Calculations on NdTl3 (space group Pm-3m) with r²SCAN yield a nearest neighbours (Nd–Tl) of 3.39 Å.
With r²SCAN, we obtain for ScZrAu2Ga2 (space group P-6m2) a nearest neighbours (Au–Ga) of 2.56 Å, a nearest neighbours (Zr–Ga) of 2.89 Å and a nearest neighbours (Sc–Au) of 2.93 Å.